First-principles data

When Sn2Ba6P in P2_1/c is calculated with r2SCAN meta-GGA, the electron mass (at 6° from the normal to the ab plane) is 0.87 m_e, the electron mass (along b) is 1.2 m_e and the electron mass (at 6° from a) is 4.7 m_e.